| formula | case | functional | remark | result |
|---|---|---|---|---|
| amorphous In-Ga oxide (In:Ga = 1:5) | Ga atom (bonded to 5 O; 2.67 Å from the defect) at an O vacancy holding two H (charge 0; as two H on metals; the missing O was bonded to 1 In and 3 Ga; nearest metals Ga at 2.1 Å, Ga at 2.1 Å, In at 2.3 Å, Ga at 2.8 Å and In at 3.5 Å) | HSE06 on r2SCAN geometries | such values missed their lab check; a learned potential made the glass | C_Q (e²qQ/h) of ⁷¹Ga -22.6 MHz |
| amorphous Ga2O3 | Ga atom (bonded to 5 O; 3.30 Å from the defect) at interstitial H (charge -1; as a hydroxyl; nearest metals Ga at 2.5 Å, Ga at 2.5 Å, Ga at 2.8 Å, Ga at 3.0 Å and Ga at 3.0 Å) | HSE06 on r2SCAN geometries | such values missed their lab check; a learned potential made the glass; metals trap two of the electrons, and in HSE06 such forms are almost never as stable as charge +1; includes a lasting rearrangement of the glass | C_Q (e²qQ/h) of ⁷¹Ga -7.2 MHz |
| a-InGaZnO4 obtained at a quenching rate of 3 K ps⁻¹ | Ga atom (neighbours O at 1.82, 1.85 and 1.85 Å; H at 1.66 Å; nearest metal Zn at 3.02 Å; 1.66 Å from the defect) at an O vacancy holding two H (charge +2; as one H on metal and a hydroxyl; the missing O was bonded to 1 In, 1 Ga and 1 Zn; nearest metals In at 2.0 Å, Ga at 2.0 Å, Zn at 2.5 Å, Zn at 2.9 Å and Ga at 2.9 Å) | HSE06 on r2SCAN geometries | such values missed their lab check; a learned potential made the glass; the sign means little, as η is near 1 | C_Q (e²qQ/h) of ⁷¹Ga 8.4 MHz; asymmetry parameter η of the electric field gradient tensor 0.93 |
| amorphous mixed oxide of indium, gallium and zinc in the atomic proportions 1:3:2 | Ga atom (bonded to 4 O; 3.91 Å from the defect) at an O vacancy (charge +2; the missing O was bonded to 2 In and 2 Zn; nearest metals In at 2.0 Å, In at 2.2 Å, Zn at 2.7 Å, Zn at 3.2 Å and Zn at 3.7 Å) | LAK on r2SCAN geometries | such values missed their lab check; a learned potential made the glass | C_Q (e²qQ/h) of ⁷¹Ga 14.5 MHz |
| amorphous mixed oxide of indium, gallium and zinc in the atomic proportions 2:1:1 | Ga atom (bonded to 4 O at 1.82 to 1.86 Å), pristine structure from quench run 1 | r2SCAN with semicore states | such values missed their lab check; a learned potential made the glass | C_Q (e²qQ/h) of ⁷¹Ga -16.0 MHz |
| amorphous mixed oxide of indium, gallium and zinc in the atomic proportions 2:2:1 | Ga atom (bonded to 5 O; 2.67 Å from the defect) at interstitial H (charge -1; as a hydroxyl; nearest metals Ga at 2.7 Å, Zn at 2.7 Å, In at 2.9 Å, In at 2.9 Å and In at 3.1 Å) | LAK on r2SCAN geometries | such values missed their lab check; a learned potential made the glass; metals trap two of the electrons, and in HSE06 such forms are almost never as stable as charge +1 | C_Q (e²qQ/h) of ⁷¹Ga 14.3 MHz |
| amorphous In-Ga-O with In:Ga = 1:2 | Ga atom (neighbours O at 1.83, 1.87 and 1.88 Å; H at 1.59 Å; nearest metal In at 2.86 Å; 1.59 Å from the defect) at an O vacancy holding two H (charge +2; as one H on metal and a hydroxyl; the missing O was bonded to 1 In and 2 Ga; nearest metals Ga at 1.8 Å, In at 2.1 Å, Ga at 2.2 Å, In at 3.3 Å and Ga at 3.6 Å) | HSE06 on r2SCAN geometries | such values missed their lab check; a learned potential made the glass; the structure isn't a minimum in HSE06 | C_Q (e²qQ/h) of ⁷¹Ga -20.1 MHz; asymmetry parameter η of the electric field gradient tensor 0.45 |
| amorphous Ga-Zn-O with Ga:Zn = 1:5 | Ga atom (bonded to 4 O; 3.62 Å from the defect) at interstitial H (charge +1; as a hydroxyl; nearest metals Zn at 2.4 Å, Zn at 2.4 Å, Zn at 2.6 Å, Zn at 2.8 Å and Zn at 2.8 Å) | LAK on r2SCAN geometries | such values missed their lab check; a learned potential made the glass; includes a lasting rearrangement of the glass | C_Q (e²qQ/h) of ⁷¹Ga 18.6 MHz |